At the scalar-relativistic PBE0 level, an isolated neutral Ag–In atom pair (lowest electronic state found, relative to the separate atoms) (remark: not checked against measurements) shows an interaction energy (0.35 Å apart) of 8829.0 eV, an interaction energy (0.4 Å apart) of 6089.1 eV, an interaction energy (0.45 Å apart) of 4398.5 eV, an interaction energy (0.5 Å apart) of 3275.8 eV, an interaction energy (0.6 Å apart) of 1867.8 eV and an interaction energy (0.7 Å apart) of 1069.1 eV.